DFT results

At the r2SCAN molecular dynamics level, the recoil ejection of H from the surface of rearranged form of bare monoclinic HfO2(001), then modified (added HCl: 0.9 per nm²) (outward normal impulse on an outermost hydrogen atom bound to 1 surface oxygen atom, recoil energy 5.566 eV, one trajectory in a 1.06 nm² simulation cell at 0 K) shows a local moment μ_H (within atomic spheres, t = 1.82 fs) of 0.00 μB, a local moment μ_H (within atomic spheres, t = 4.69 fs) of 0.27 μB, a local moment μ_H (within atomic spheres, t = 9.85 fs) of 0.35 μB and a local moment μ_H (within atomic spheres, t = 17.45 fs) of 0.38 μB.
According to r2SCAN molecular dynamics, the recoil ejection of H from the surface of hydroxylated monoclinic ZrO2 (001) surface with a bridging-OH density of 7.5 nm⁻² (outward normal impulse on an outermost hydrogen atom bound to 1 surface oxygen atom, recoil energy 6.695 eV, one trajectory in a 1.07 nm² simulation cell at 0 K) has a local moment μ_H (within atomic spheres, t = 1.56 fs) of 0.00 μB, a local moment μ_H (within atomic spheres, t = 3.48 fs) of 0.00 μB, a local moment μ_H (within atomic spheres, t = 6.55 fs) of 0.29 μB, a local moment μ_H (within atomic spheres, t = 11.37 fs) of 0.37 μB and a local moment μ_H (within atomic spheres, t = 16.3 fs) of 0.38 μB.
At the r2SCAN molecular dynamics level, the recoil ejection of H from the surface of AlN (10-10) bearing one OH on every topmost Al atom and one H on every topmost N atom (outward normal impulse on an outermost hydrogen atom bound to 1 surface oxygen atom, recoil energy 6.419 eV, one trajectory in a 0.93 nm² simulation cell at 0 K) shows a local moment μ_H (within atomic spheres, t = 1.61 fs) of 0.00 μB, a local moment μ_H (within atomic spheres, t = 3.69 fs) of 0.00 μB, a local moment μ_H (within atomic spheres, t = 7.36 fs) of 0.31 μB, a local moment μ_H (within atomic spheres, t = 15.4 fs) of 0.38 μB, a local moment μ_H (within atomic spheres, t = 23.04 fs) of 0.38 μB and a local moment μ_H (within atomic spheres, t = 32.24 fs) of 0.38 μB.